crystal & symmetry & case & method & remark & result \\
\hline
aluminium orthovanadate & P-1, triclinic & - & HSE06 hybrid DFT & - & calculated minimum direct band gap 4.76 eV \\
Sm$_2$Rh$_3$Zn & R-3m, rhombohedral & (01-12) surface plane & RPBE & on (01−12), next to Rh and Sm & dissociation barrier of adsorbed N$_2$ (RPBE) 1.90 eV; activation barrier E$_a$ for dissociating gaseous N$_2$ on the surface, calculated with the RPBE functional 1.23 eV; N$_2$ dissociation TS energy (RPBE) 1.232 eV \\
Co4Pt & I4/m & - & r2SCAN meta-GGA & - & maximum local magnetic moment 2.04 Bohr magnetons; magnetic polarization J 1.58 T; Fermi-level spin polarization magnitude 73 %; FM stabilisation energy against the most favourable competing order 102 meV per magnetic atom \\
Ti$_3$Si & Cmcm, orthorhombic & - & r2SCAN meta-GGA & - & incompressibility 132 GPa \\
Ag$_2$HgSnSe$_2$S$_2$ & Pc, monoclinic & - & HSE06 hybrid DFT & - & average volume per atom 27 Å³/atom \\
Ti$_2$Ni$_{21}$B$_6$ & Fm-3m, cubic & (111) surface plane, another termination, nonmagnetic calculation & r2SCAN meta-GGA & - & γ$_{surf}$ 2.5 J/m^2 \\
thallium bismuth ditelluride & R-3m, rhombohedral & - & HSE06 hybrid DFT & - & calculated minimum direct band gap 0.68 eV; calculated band gap including spin-orbit coupling 0.00 eV \\
Ti5Re4Zn & R-3m & - & r2SCAN meta-GGA & - & total magnetic moment per atom 0.0 μB per atom \\
CsCu$_4$S$_3$ & P4/mmm, tetragonal & (102) surface plane & r2SCAN meta-GGA & - & γ$_{surf}$ 0.2 J/m^2 \\
L12 VPd$_3$ & - & (100) surface plane & r2SCAN meta-GGA & - & γ$_{surf}$ 1.8 J/m^2 \\
MgBeSn$_2$As$_4$ & I-42m, tetragonal & - & r2SCAN+rVV10 & - & calculated bandgap 0.5 eV \\
Bi$_3$InSi$_6$O$_{18}$ & P3, trigonal & - & r2SCANh & - & calculated minimum direct band gap 4.09 eV; calculated band gap including spin-orbit coupling 3.90 eV; crystal density 5.32 g/cm3; E$_{hull}$ (compound itself excluded from the hull) 54 meV atom⁻¹ \\
Fe$_6$RhAl & P4/mmm, tetragonal & - & r2SCAN meta-GGA & - & crystal density 7.77 g/cm3; E$_{hull}$ (compound itself excluded from the hull) 157 meV atom⁻¹; atomisation energy per atom 4.76 eV/atom; DOS(E$_F$) 0.44 per eV per atom \\
TiZn4 & Imma & - & DFT (PBEsol) & - & crystal density 7.18 g/cm3; E$_{hull}$ (compound itself excluded from the hull) 16 meV atom⁻¹; DOS(E$_F$) 0.57 per eV per atom \\
ordered BeTe$_{0.5}$Se$_{0.5}$ & I-42d, tetragonal & (110) surface plane & HSE06, as a correction to r2SCAN+rVV10 & - & ionization energy I from DFT-HSE06 5.93 eV; HSE06 electron affinity of the most stable surface 3.11 eV \\
Sc$_3$PtGe$_3$ & C2/m, monoclinic & (20-1) surface plane & the study of adsorption in HSE06+D4 (starting from r2SCAN's structures) & - & energy of adsorption of oxygen from D4-corrected HSE06 -1.31 eV \\
Cd$_2$In$_2$O$_5$ & Ima2, orthorhombic & - & r2SCAN meta-GGA & - & total magnetic moment per atom 0.0 μB per atom \\
Cr3Si-type trimolybdenum silicide & - & (210) surface plane & r2SCAN+rVV10 & - & workfunction 4.5 eV \\
MgCdSn$_2$As$_4$ & I-4, tetragonal & Ga dopant on a Sn site (GaSn) & a hydrogen-like model (on r2SCAN+rVV10's band mass) & a hydrogen-like estimate & acceptor ionization energy 0.02 eV; ionisation energy of the defect's deepest level with respect to the closer band edge 0.02 eV \\
Gd$_2$NBr$_2$ & P-3m1, trigonal & - & r2SCAN+rVV10 & - & crystal density 7.05 g/cm3; E$_{hull}$ (compound itself excluded from the hull) -7 meV atom⁻¹; atomisation energy per atom 5.21 eV/atom; DOS(E$_F$) 0.24 per eV per atom \\
Fe$_5$Co$_4$Ge & C2/m, monoclinic & - & r2SCAN meta-GGA & - & lowest antisite pair formation energy 0.00 eV \\
Cu$_2$ZnGeTeS$_3$ & Cm, monoclinic & Zr dopant on a Ge site (ZrGe) & the study of a defect (r2SCAN, against HSE06's band edges) & - & formation energy of the defect with the Fermi level at mid-gap, under growth conditions that favour it 1.17 eV \\
Sc$_{15}$IrW$_{16}$N$_{48}$ & P1, triclinic & - & HSE06 hybrid DFT & - & calculated bandgap 1.8 eV \\
NiIr$_8$ & I4/mmm, tetragonal & - & r2SCAN meta-GGA & - & crystal density 21.24 g/cm3; E$_{hull}$ (compound itself excluded from the hull) 31 meV atom⁻¹; atomisation energy per atom 6.79 eV/atom; DOS(E$_F$) 1.06 per eV per atom \\